Computed values

Q: What does PBEsol give for La2Si2O7 (C2/m)?
A: The average La-site bond length (6 nearest neighbors) is 2.407 angstrom.

Task: estimate the HSE06 result for LaBiO3 (C2/m).
Answer: average La-site bond length (6 nearest neighbors) 2.416 angstrom

Q: What does HSE06+D3 give for ordered LaInSe$_{0.5}$S$_{2.5}$ (Cm, monoclinic)?
A: The average La-site bond length (6 nearest neighbors) is 2.887 angstrom.

Q: What does r2SCAN give for LaSc$_{5}$SiSe$_{3}$S$_{2}$ (Cm, monoclinic)?
A: The average La-site bond length (6 nearest neighbors) is 2.903 angstrom.